Simulation summary

orthorhombic Ti2Pd2GaSb (Fdd2, orthorhombic) | PET-OMat-S (machine-learned potential) | volume: 18.9 Å³ per atom
AgLi2AcBi2 (P-3m1) | SevenNet-0 (machine-learned potential) | lowest optical phonon at the zone centre (negative if imaginary): 26.75 cm⁻¹